zinc blende aluminum arsenide in F-43m, No. 216, P incorporated on the Al sublattice, neutral
functional: HSE06
remark: from a small supercell, whose images affect the defect strongly
shortest P–As distance around P (×4): 2.51 angstrom

La-doped polar orthorhombic HfO2 (Pca2₁) with La on 6.25% of cation sites and charge-compensating vacancies on 1.56% of O sites, (111) film at -2% biaxial strain, one quasi-random Hf30La2O63 cell
functional: r2SCAN+rVV10
average Bader charge of La: 2.13 e
average Bader charge of Hf: 2.72 e
average Bader charge of O: -1.36 e

LiAg2Ge in Fm-3m, No. 225, averaged over orientations, single crystal with fully diffuse surfaces
functional: PBEsol + a Boltzmann size-effect model
remark: not checked against measurements; its bulk resistivity comes from a calculation that missed its lab check
film resistivity ρ at t = 5 nm, T = 295 K: 22.2 μΩ·cm
film resistivity ρ at t = 10 nm, T = 295 K: 16.9 μΩ·cm
film resistivity ρ at t = 20 nm, T = 295 K: 14.0 μΩ·cm
film resistivity ρ at t = 50 nm, T = 295 K: 12.4 μΩ·cm

gallium nitride in F-43m, No. 216, CTB on (111), a rotation twin
functional: r2SCAN with an RPA correction
remark: not checked against measurements
planar fault energy: -33.6 mJ/m²

amorphous GaZnO_x (Ga/Zn = 1/5), O atom (bonded to 1 Ga and 3 Zn; 2.95 Å from the defect) at an O vacancy (charge 0; the missing O was bonded to 2 Ga and 1 Zn; nearest metals Ga at 1.4 Å, Ga at 1.6 Å, Zn at 1.7 Å, Zn at 3.3 Å and Zn at 3.4 Å)
functional: r²SCAN
remark: not checked against measurements; a learned potential made the glass; with the core hole its sign may differ
O 1s BE shift (initial state only) vs. mean O BE of the defect-free film: 0.42 eV
change in the atom's initial-state O 1s binding energy on introducing the defect: -0.06 eV

Zr5SiSb3 in P6_3/mcm, No. 193, r2SCAN structure
functional: HSE06 + Boltzmann transport with a constant mean free path
remark: the same calculation in r2SCAN missed its lab check
295 K ordinary Hall coeff. (low field, B along a, − for electrons, + for holes): -22.6 ×10⁻¹⁰ m³/C
ordinary Hall coefficient R_0 in the low-field limit (T = 295 K, H ∥ c, negative for electrons): -5.70 ×10⁻¹⁰ m³/C
orientationally averaged weak-field ordinary Hall coefficient at 295 K: -17.0 ×10⁻¹⁰ m³/C

surface dissociation step AlH(CH3)Cl* + * → Al(CH3)Cl* + H* on Al/Ni-terminated NiAl(110)
functional: RPBE//rev-vdW-DF2
energy barrier for the surface reaction from the adsorbed initial state: 0.07 eV
apparent activation energy relative to the gas-phase reactant: -1.12 eV

bare NiSi(010), in the setting Pnma, whose b is the shortest axis, Mo atom (in Cl3MoO; bonded to O and 3 Cl, and to Si of the surface) of reacted MoOCl4 (split into Cl3MoO (on Ni and Si) and Cl (on Si)), coverage 0.89 per nm²
functional: RPBE ΔSCF on r2SCAN+rVV10 geometries
remark: its lab check passed, but had no case like this; the thin slab distorts; the surface is metastable, as it has a lower form; its calibration, in a metal, may not carry over; other products may be lower; less sure for a transition metal in a compound
E_B(Mo 3d5/2) (E_F = 0, calibrated to one experimental line): 228.48 eV

reaction TeCl(SH)(g) + e⁻ → Te(SH)⁺(g) + Cl(g) + 2e⁻
functional: ωB97M-V//ωB97X-D3(BJ)
remark: not checked against measurements; a ground state's spin is unsure
thermodynamic threshold (T = 0 K): 11.12 eV

one Y atom on free-standing monolayer h-BN with a single B vacancy whose 3 rim atoms are replaced by O
functional: r2SCAN+rVV10
remark: this method missed its lab check
depth of the deepest binding site below the free-atom energy (positive if bound): 1.31 eV
energy at the top of the pass-through barrier, relative to the atom far from the sheet: 1.02 eV
most favourable site energy per Y atom relative to bulk Y: 3.03 eV
energy relative to bulk Y at the transition state for passing through: 5.35 eV
energy at the most stable site relative to an adatom on the pristine sheet: -0.69 eV
ΔE_TS for passing through the sheet (ref. adatom on pristine sheet): 1.63 eV

aqueous cleavage of the Ga-O bond of [Ga(OH)3-OSi(OH)3]⁻ (a cluster model of a silicate of Ga) by H2O2 (keeping its O-O bond), 3 further explicit waters, etchant at 1 mol/L, a path on which the metal first binds the new group
functional: PBE0-D3(BJ)/SMD//B3LYP-D4
remark: this method missed its lab check; includes the metal's uptake of water; the metal may hold too few waters; forms with a further bridge, which can be much lower, were left out
Gibbs energy ΔG of the post-reactive complex relative to the reactants at infinite separation (25 °C): 11.0 kJ mol⁻¹

gas-phase dissociation Ni(NMe2)2 → Ni(NMe2) + NMe2
functional: ωB97M-V//ωB97X-D3(BJ)
remark: not checked against measurements; a ground state's spin is unsure
ΔE_diss(0 K): 2.80 eV

NH2NH adsorbate on Mo(110)
functional: optB88-vdW//rev-vdW-DF2
remark: the same calculation in rev-vdW-DF2 missed its lab check
formation energy (reference species: NH3(g), H2(g)): -0.40 eV

gas-phase oxidative addition Pt(CH3)2(cod) + SiH2Cl2 → PtH(SiHCl2)(CH3)2(cod), cod: 1,5-cyclooctadiene
functional: transition-state theory with Eckart tunneling on PBE0-D3(BJ)//ωB97X-D3(BJ)
remark: the same calculation in ωB97M-V missed its lab check on rates; may be far slower at low pressure
log10 k_HPL at 100 °C (k in cm³/molecule/s): -21.7
log10 k_HPL at 200 °C (k in cm³/molecule/s): -20.5
log10 k_HPL at 300 °C (k in cm³/molecule/s): -19.7
log10 k_HPL at 400 °C (k in cm³/molecule/s): -19.2

gaseous SnH(OH)2, name: hydridodihydroxotin
functional: ωB97M-V//ωB97X-D3(BJ)
remark: not checked against measurements
vertical ionization potential: 8.65 eV
adiabatic IP: 7.65 eV
VEA: 1.68 eV
adiabatic electron affinity: 2.39 eV
anion VDE: 3.13 eV

reaction AlH(Me-amd)* → Al(Me-amd)* + H* on Rh(111), Me-amd: N,N'-dimethylacetamidinate
functional: harmonic transition-state theory on rev-vdW-DF2
remark: this method missed its lab check on barriers
log10(k_1/s⁻¹), forward step, T = 200 °C: 13.0
log10(k_1/s⁻¹), forward step, T = 300 °C: 13.1
log10(k_1/s⁻¹), forward step, T = 400 °C: 13.1
log10 of the backward rate constant in site⁻¹ s⁻¹ at 300 °C and unit coverages: 12.9

Al(C2H5)2(CH3) adspecies on the Al termination of Al3Ta(110)
functional: detailed balance with unit sticking on r2SCAN+rVV10//rev-vdW-DF2
remark: the same calculation in rev-vdW-DF2 missed its lab check on binding energies
desorption rate constant at 200 °C, log10(k/s⁻¹): 4.0
desorption rate constant at 300 °C, log10(k/s⁻¹): 6.7
desorption rate constant at 400 °C, log10(k/s⁻¹): 8.5

the gas-phase reaction PCl2Br → PCl2 + Br
functional: r2SCAN-D4//PBE0-D3(BJ)
bond dissociation enthalpy, ΔH_298: 254.1 kJ mol⁻¹

CH3C(CH2)NC(CH3)NCCH2 on Ni-terminated δ-Ni2Si(100), axes b < a < c
functional: detailed balance with unit sticking on r2SCAN+rVV10//rev-vdW-DF2
remark: the same calculation in rev-vdW-DF2 missed its lab check on binding energies
desorption rate constant at 200 °C, log10(k/s⁻¹): -20.8
desorption rate constant at 300 °C, log10(k/s⁻¹): -13.4
desorption rate constant at 400 °C, log10(k/s⁻¹): -8.3

alpha-germanium, S-vacancy pair (S_Ge–V_Ge), at the measured lattice, charge -2
functional: r²SCAN
remark: such values missed their lab check; one k-point can split like atoms by about 0.3 eV
average initial-state Ge 2p core-level shift (CLS, binding-energy scale) from pristine bulk for 2 atoms in the shell 2.7 Å from the defect center, lower in value of the shell's 2 environments: -0.98 eV
Ge 2p BE shift vs. defect-free bulk in the initial-state approximation (single atom 2.7 Å from the defect centre, higher-valued of 2 environments at this distance): -0.87 eV
average change in germanium 2p binding energy from its perfect-crystal value for 3 atoms 3.1 Å from the defect center (initial-state approximation): 0.41 eV
average change in germanium 2p binding energy from its perfect-crystal value for 6 atoms 4.1 Å from the defect center (initial-state approximation): -0.56 eV
average change in germanium 2p binding energy from its perfect-crystal value for 3 atoms 5.0 Å from the defect center (initial-state approximation): -0.60 eV

Si3N4 glass, reaction Si-N + H2 → Si-H + H-N of one molecule with one Si-N bond, lowest found in a search over such bonds
functional: r2SCAN on r2SCAN+rVV10 geometries
remark: barely checked against measurements; a learned potential made the glass; probably about 0.2 eV too low, to judge by coupled cluster on molecules
transition-state energy relative to the gas-phase molecule and pristine glass: 1.61 eV

IGZO in P2/m, No. 10, vacancy-vacancy pair (V_Zn–V_Zn), Ga and Zn ordered in rows, charge -1, spin 1/2, about C1 symmetry, nucleus: In with 6 O at 2.08 to 2.27 Å, 4.67 Å from the atom with the most spin
functional: PBEsol on HSE06 geometries
remark: the isotropic part lacks core polarization
A_iso(¹¹⁵In): 2.63 MHz
axial hyperfine parameter b for indium-115 (with A∥ = a + 2b): 1.03 MHz

cubic gallium phosphide, P-site vacancy, charge 0, spin 1/2, about Cs symmetry, nucleus: P with 4 Ga at 2.35 to 2.39 Å, 4.54 Å from the atom with the most spin, mean of 2 alike
functional: r2SCAN on HSE06 geometries
remark: this charge is never the stable one
integrated spin magnetization in the atom's Voronoi volume: 0.028 electrons

cyclo[CCHCHCHCH] adsorbed on θ-phase CuAl2(001) with Al termination
functional: optB88-vdW//rev-vdW-DF2
remark: the same calculation in rev-vdW-DF2 missed its lab check
formation energy (reference species: CH4(g), H2(g)): 5.01 eV